Computed values

Q: What does BEEF-vdW give for AlV3 (space group #223) (remark: doubtful: the cell's symmetry or starting geometry may have kept it from a lower structure)?
A: The mean density of states in a window of roughly ±0.2 eV centred on E_F is 1.995 states/eV per atom.

Q: What does r2SCAN give for SnMgS2 (space group #129) (remark: doubtful)?
A: The energy at which optical absorption first reaches 10 per micrometre is 1.876 eV and the k at 589 nm is 0.982.

Task: estimate the MACE-MPA-0 (machine-learned potential) result for Co8Ru (space group #139).
Answer: V/N 11.3 A^3/atom

Task: estimate the vdW-DF3-opt2 result for SbCl5 (space group #14) (pressure: 4 GPa).
Answer: m_h* (harmonic average over directions) 2.083 m₀

Q: What does r2SCAN give for NiLaO6Br (space group #149) (remark: not the ground state)?
A: The conduction-band effective mass is 1.25 m₀.

Task: estimate the PBEsol+DMFT result for MnAg2F6 (space group #12).
Answer: calculated E_gap 1.97 eV

Q: What does PBEsol give for Cd3Hg3Se2Te4 (space group Cm)?
A: The E_form is -0.31 eV atom⁻¹.

Q: What does r2SCAN+rVV10 give for ordered TiS1.5Te0.5 (space group #156) (pressure: 4 GPa)?
A: The V/N is 19.5 A^3/atom.

Q: What does r2SCAN give for PbGeSi (space group #164) (-1.2% equibiaxial strain in (0001)) (remark: doubtful)?
A: The strain energy is -2.098 meV per atom.

Q: What does AM05 give for tetragonal zircon VBiO4 (space group #141) (+2.4% biaxial strain parallel to (001), zero out-of-plane strain)?
A: The calculated E_gap is 2.82 eV.

Task: estimate the LDA result for Co2ZrP2 (space group #164) (remark: doubtful: it includes the strain energy of another functional's geometry).
Answer: E_form -1.08 eV atom⁻¹

Task: estimate the HSE06 result for Al7PAs2Sb4 (space group R3m) (at 4 GPa).
Answer: calculated direct band gap 1.186 eV and m_h* (harmonic average over directions) 0.301 m₀